DFT results

AgCo6Ni [P4/mmm] was studied in EAM (force field), where its bulk modulus equals 161 GPa.
Within DFT (PBEsol), Cd3Cr [Pm-3m] (remark: not the ground state) is found to have a bulk modulus of 75 GPa.
Within MACE-MPA-0 (machine-learned potential), PbPt2Sc [Cmcm] is found to have a bulk modulus of 90 GPa.
Within MEAM (force field), Ni5Fe [Cmmm] is found to have a bulk modulus of 183 GPa.
Ag4Au [I4/m] was studied in DFT-LDA, where its bulk modulus equals 158 GPa.
CdMgS2 [P-3m1] was studied in r2SCAN meta-GGA, where its bulk modulus equals 80 GPa.
SnLa2Cl2 [R-3m] was studied in PET-OMat-S+D3(BJ) (machine-learned potential), where its bulk modulus equals 24 GPa.
WYO4 [Cmmm] was studied in SevenNet-l3i5 (machine-learned potential), where its bulk modulus equals 166 GPa.
Within PET-OMat-S (machine-learned potential), Mo6W [I4/mmm] is found to have a bulk modulus of 254 GPa.
AlCu4Ag2 [R3m] was studied in PET-OMat-S (machine-learned potential), where its bulk modulus equals 114 GPa.
Within HSE06 hybrid DFT, Nb4Ni3 [P6/mmm] is found to have a bulk modulus of 210 GPa.
Ga2ZnCuIr4 [P4/mmm] was studied in PET-MAD-S 1.6 (machine-learned potential), where its bulk modulus equals 231 GPa.
Within PET-OMat-S (machine-learned potential), LiCo2Si [Fm-3m] is found to have a bulk modulus of 169 GPa.
Within r2SCAN meta-GGA, CoTaZrSi2 [I-4m2] is found to have a bulk modulus of 167 GPa.
Tl2VF4 [I4/mmm] was studied in PET-OMat-S (machine-learned potential), where its bulk modulus equals 41 GPa.
Within r2SCAN meta-GGA, Sn2CuPt2MnTi2 [P-4m2] (remark: doubtful) is found to have a bulk modulus of 144 GPa.